Calculated properties

TiPtS₄ (space group P3̄m1, no. 164), cell parameters taken from TiPtSe₄ | r²SCAN+D3(BJ) | mean nearest-neighbour (NN) spacing 2.446 angstrom | ⟨d⟩ from the S site to its 3 NNs 2.446 angstrom
orthorhombic TiNiSi (space group Pnma, no. 62) | DFT-PBEsol | K0 187 GPa
Au₂SiTe₃ (space group Cmc2₁, no. 36) | r²SCAN+D3(BJ) | cell volume per atom 30 Å³/atom
Ga₂B₂P₃Sb (space group R3m, no. 160) | DFT-PBEsol | formation energy -0.1 eV atom⁻¹